Computed values

rhombohedral TaTe<sub>2</sub> (R3m, rhombohedral), freestanding sheet, 3 layers / r²SCAN+rVV10 / density of states within about 0.2 eV of the Fermi level 0.865 states/eV per atom
TaMoN (R3m), (11-20) surface, 7.4 Å film / r2SCAN / density of states within about 0.2 eV of the Fermi level 0.558 states/eV per atom
tetragonal La<sub>2</sub>Sc<sub>4</sub>Ge<sub>3</sub>O<sub>2</sub>(101) surface (I4/mmm, tetragonal), 8.4 Å film / r²SCAN+rVV10 / density of states within about 0.2 eV of the Fermi level 0.600 states/eV per atom
tetragonal Sc<sub>5</sub>MnCu<sub>4</sub>(110) surface (P4/mmm, tetragonal), 4.5 Å film / HSE06 / density of states within about 0.2 eV of the Fermi level 0.572 states/eV per atom / spin polarisation near the Fermi level 4.30 % / largest spin moment on one atom 4.053 μB